| Formula | Symmetry | System | Method | Remark | Electron affinity (EA) [eV] | lab value |
|---|---|---|---|---|---|---|
| beta-GaSe | P63/mmc | sheet, 2 layers | PBEsol+D3(BJ) | - | 3.8 | GaSe (phase not stated): electron affinity 3.35 eV |
| ordered PbS0.5Te0.5 | P3m1, trigonal | (11-20) slab, film thickness 6.5 Å | HSE06@PBE | - | 4.0 | - |
| wurtzite gallium(III) antimonide | P6_3mc, hexagonal | (10-10) slab, film thickness 15.2 Å | PBE | - | 4.0 | GaSb (zinc blende, F-43m): electron affinity 4.06 eV |
| zinc-blende BP | F-43m | (110) surface, 20.8 Å film | AM05 | - | 5.1 | - |
| InAs | - | (110) film, about 9 Å thick, with P for the outermost As | PBEsol | - | 4.2 | - |
| ordered Hf0.5Ti0.5O2 | P2_12_12, orthorhombic | (010) slab, film thickness 5.1 Å | revPBE | - | 3.4 | - |
| SnSSe | P2_1/m, monoclinic | atomically thin sheet, 2 layers thick | PBE+D3(BJ) | - | 5.3 | - |
| rocksalt caesium fluoride | - | (110) slab, film thickness 10.5 Å | PBEsol | - | 0.8 | - |
| calcium metavanadate | C2/m, monoclinic | (010) slab, film thickness 5.5 Å | PBE | - | 4.7 | - |
| wurtzite CdTe | P63mc | (10-10) surface, 15.9 Å film | LDA | - | 4.4 | CdTe (F-43m): electron affinity 4.28 eV (p-type) |
| GeBiSbTeSe3 | - | atomically thin sheet | PBEsol | doubtful | 4.8 | - |
| InGa2N3 | Cm, monoclinic | (010) slab, film thickness 10.0 Å | HSE06@PBE | - | 4.3 | - |